Calculated properties

[harmonic transition-state theory on RPBE//rev-vdW-DF2] SiH3N(CH3)2* → N(CH3)2* + SiH3* on Nb-precovered, Si-terminated NbSi2(10-12) (16.9 Nb/nm²), 1.53 nm² cell (remark: the surface itself rearranges; the layer rearranges into a lower form than its reference; an adsorbed state may be short-lived; it may split as it lands; counts from the reactant's rearranged layer; the layer is metastable; only an estimate, as no saddle converged; may be too fast, as any rise to the separated fragments isn't counted): log10 of the forward rate constant in s⁻¹ (200 °C) = 8.6, log10 of the forward rate constant in s⁻¹ (300 °C) = 9.3, log10 of the forward rate constant in s⁻¹ (400 °C) = 9.8
[r²SCAN+rVV10] glassy LaAlO3, one He atom, at one cell's lowest site, centred 2.38 Å from the nearest atom of the undisturbed glass, closest contact He to O 2.55 Å, at rest (remark: a learned potential made the glass): harmonic wavenumber of the guest with the glass held still (highest mode) = 340 cm-1, harmonic wavenumber of the guest with the glass held still (2nd highest mode) = 250 cm-1
[TASK on r²SCAN geometries] Mg-substituted AlSb (F-43m, Al-site dopant fraction 6.25%, dopant concentration 1.1×10²¹ cm⁻³), periodic array of neutral dopants, at the undoped r2SCAN+rVV10 lattice, no spin-orbit coupling (remark: the same calculation in HSE06 missed its lab check): optical effective mass (undoped host with as many holes in rigid bands) = 0.435 m_e, unscreened plasma energy (undoped host with as many holes in rigid bands) = 1.84 eV
[ωB97M-V//ωB97X-D3(BJ)] product complex of the gas-phase protolysis MoO2(acac)2 + HCl → MoO2(acac)Cl + Hacac, singlet; Hacac: acetylacetone (enol), acac: acetylacetonate (remark: not checked against measurements): enthalpy at 298 K relative to the separated reactants = -46.0 kJ/mol
[rev-vdW-DF2] SiH3CH3(ads) → SiH2CH3(ads) + H(ads) on MoSi2(112) (tetragonal, Si termination, Cl precoverage 8.1 nm⁻²), 1.24 nm² cell (remark: this method missed its lab check on clean surfaces' barriers; the layer has a lower arrangement that the search missed; the surface itself rearranges; the layer rearranges into a higher form than its reference, and a lower one may exist; may include a further rebuilding of the surface): energy of the transition state relative to the gas-phase reactant = 1.35 eV
[rev-vdW-DF2] inward diffusion of B at the ferromagnetic Ni(100) surface, 1.8 B atoms/nm², from its most stable site on the surface to that up to 2.15 Å deep (remark: not checked against measurements): overall barrier (without zero-point energy) = 0.85 eV, zero-point correction to the barrier = -0.02 eV, rate prefactor (300 °C) = 7.1e+12 s⁻¹
[ωB97M-V//ωB97X-D3(BJ)] the reactant complex of the gas-phase ligand exchange PtH(CH3)2Cp + AlH3 → PtH2(CH3)Cp + AlH2(CH3), singlet (remark: not checked against measurements): enthalpy at 298 K relative to the separated reactants = -52.2 kJ/mol
[r²SCAN+rVV10] bilayer of WSSe (S-W-Se from the bottom) on WSSe (Se-W-S from the bottom) in AbA AbA stacking, under a vertical pressure of 8 GPa, sites lettered from the bottom, anions in capitals (remark: not checked against measurements): energy (enthalpy) relative to AbA BcB stacking = 328.14 meV per unit cell, interlayer spacing between the facing atomic planes = 3.150 Å
[CCSD(T)//ωB97X-D3(BJ)] the gas-phase protolysis Al(OH)Cl2 + H2O → Al(OH)2Cl + HCl: reaction enthalpy at 298 K = 16.3 kJ/mol
[PBEsol on HSE06 geometries] 4H-silicon carbide, N_C-Mg_Si pair, 4H polytype, charge +1, spin 1, on the hexagonal site of C and the quasi-cubic site of Si, about Cs symmetry, nucleus: Si with 4 C at 1.85 to 1.88 Å, 1.85 Å from the atom with the most spin, mean of 2 alike, the higher in isotropic coupling's size of 2 such: net spin on the atom (in its Voronoi cell) = 0.005 electrons
[HSE06 ΔSCF on r²SCAN+rVV10 geometries] SiO2(101) (α-cristobalite, single SiOH: 4.9 nm⁻²), O atom (in H2IO3Si; bonded to H and O; accepting an H bond from O, donating an H bond to O) of the adsorbed product of the step O-SiH2I* + O3 → O-SiHI(OOOH)* (earlier: SiH2I2 binds at O-H and loses I as HI), coverage 0.61 per nm² (remark: not checked against measurements; the product may have lower forms): core-level O 1s binding-energy shift (relative to O bonded to O in gaseous O3) = -1.90 eV
[r2SCAN] a-InGaO (In:Ga = 2:1), O atom (bonded to 3 In and 1 Ga at 1.89 to 2.46 Å), defect-free, quenched sample 4 (remark: such values missed their lab check; a learned potential made the glass): quadrupole coupling C_Q of ¹⁷O = 2.94 MHz, field-gradient asymmetry η = 0.26
[PBEsol ΔSCF on r²SCAN+rVV10 geometries] bare, unpassivated (0001) surface of the α polymorph of Al2O3, Si atom (bonded to 2 H, and to O and Al of the surface) of intact adsorbed SiH2, coverage 0.73 per nm² (remark: its lab check passed, but had no case like this; at best metastable, as a reacted form is lower): core-level Si 2p3/2 binding energy (from the vacuum level of the adsorbate-free surface, calibrated to one measured line) = 105.40 eV
[a mean-field microkinetic model on optB88-vdW//rev-vdW-DF2 (worse than guessing on published processes)] thermal atomic layer deposition of Cu on Cu(111) with Cu(P(CH3)3)(acac) as precursor and B2H6 as co-reactant, doses: 10 Pa for 2 s then 100 Pa for 10 s, with 5 s purges, acac: acetylacetonate (remark: this model missed its lab check; the model has no sink for the precursor's carbon, so any that stays limits growth; no growth of Cu, with solid B2O3 favoured; that may be false, as this functional puts deposition too far uphill; not yet steady): net Cu growth per cycle (300 °C) = 0.092 atoms/nm²
[HSE06 on r²SCAN geometries] rutile-phase GeO2 (space group P42/mnm) with 6.25% of the Ge atoms replaced by Hf (2.2×10²¹ cm⁻³), periodic array of neutral dopants, at the undoped r2SCAN lattice, no spin-orbit coupling (remark: not checked against measurements): shift of the valence band edge on doping (aligned at the host's cores) = -0.010 eV, spectral weight kept by the valence band edge = 99 %, share of the valence band edge on Hf = 0.1 %, shift of the conduction band edge on doping (aligned at the host's cores) = 0.303 eV, spectral weight kept by the conduction band edge = 91 %, share of the conduction band edge on Hf = 0.8 %
[ωB97X-D3(BJ)] the transition state of the gas-phase ligand exchange RuF5 + SiH2I2 → RuF4I + SiH2FI, quartet path, step 3 of 3: Si-F distance (bond that the reaction forms) = 1.66 Å, Si-F Mayer bond order (bond that the reaction forms) = 0.81
[B2GP-PLYP-D3(BJ)//ωB97X-D3(BJ)] the gas-phase dissociative ionization e⁻ + CoCp(CO)(OH2) → CoCp(CO) + H2O⁺ + 2 e⁻ (remark: not checked against measurements; a ground state's spin is unsure; spin-contaminated): thermochemical threshold energy at 0 K = 12.16 eV
[r2SCAN] Cu at the Σ5 (310)[001] symmetric tilt grain boundary in bcc W, substituting for W, 6.3 solute atoms per nm² (remark: the solute changed the boundary's structure): shortest Cu-W distance = 2.50 Å, Bader charge of the Cu solute = -0.73 e, expansion normal to the boundary, relative to the clean one = -0.53 Å
[HSE06-D3(BJ)//r²SCAN+rVV10] β-Si3N4(0001) bearing 6.0 NH2 groups and 6.0 NH groups per nm², reaction N-H* + VOCl3 → N-VOCl2* + HCl (first ligand exchange), 1.50 nm² cell (remark: r2SCAN+rVV10 missed its lab check on barriers): activation barrier (from the adsorbed state) = 0.48 eV, transition-state energy (relative to the separated reactants) = -0.69 eV, reverse barrier (from the adsorbed products) = 0.40 eV, overall barrier (largest rise from any state to a later one, desorption included) = 0.58 eV
[rev-vdW-DF2] Ru(0001) with 0.25 ML of O in hcp hollows, (2×2), band of the antisymmetric Hf-N stretch of N bonded to two C and Hf (mixed with the skeletal bend at N bonded to two C and Hf; rock of CH3 bonded to N; one mode per cell) at the reacting site after the step Hf(NMe2)4 → Hf(NMe2)3* + NMe2*, 1.0 nm² cell (remark: not checked against measurements; the product may have lower forms): infrared intensity (per cell, field normal to the surface) = 3.0 km/mol
[r2SCAN] aluminum arsenide in No. 216, in hydrostatic tension: hydrostatic tensile stress (at 12% mean linear strain) = 12.2 GPa, hydrostatic tensile stress (at 14% mean linear strain) = 12.5 GPa, hydrostatic tensile stress (at 16% mean linear strain) = 12.5 GPa, hydrostatic tensile stress (at 18% mean linear strain) = 12.3 GPa, hydrostatic tensile stress (at 20% mean linear strain) = 12.0 GPa
[r2SCAN] amorphous 4:1:1 indium-gallium-zinc oxide, O atom (bonded to 2 In and 1 Ga; 3.05 Å from the defect) at an O vacancy (charge 0; the missing O was bonded to 3 In; nearest metals In at 1.7 Å, In at 2.1 Å, In at 2.5 Å, In at 3.1 Å and In at 3.1 Å) (remark: such values missed their lab check; a learned potential made the glass; it may ionize in a larger cell): quadrupole coupling C_Q of ¹⁷O = 6.09 MHz, field-gradient asymmetry η = 0.10
[HSE06] monoclinic zirconia in No. 14, Nb_Zr, charge 0, spin 1/2, about C1 symmetry, nucleus: O with 2 Zr at 2.07 to 2.08 Å and 1 Nb at 2.08 Å, 2.08 Å from the atom with the most spin (remark: the sign means little, as η is near 1): quadrupole coupling eQVzz/h of ¹⁷O = 1.10 MHz, field-gradient asymmetry η = 0.98
[r2SCAN] a-InZnO (In:Zn = 2:1), Zn atom (bonded to 4 O; 3.76 Å from the defect) at interstitial H (charge -1; as H on metal; nearest metals Zn at 1.9 Å, In at 2.0 Å, Zn at 2.1 Å, Zn at 2.8 Å and In at 3.3 Å) (remark: not checked against measurements; a learned potential made the glass; usually not the lowest form at this charge; without the cell's charged background, about 0.2 eV higher per unit of positive charge; with the core hole its sign may differ): initial-state Zn 1s binding-energy shift (relative to its element's mean in the defect-free film) = 0.17 eV, initial-state Zn 1s binding-energy shift (relative to the same atom without the defect) = 0.02 eV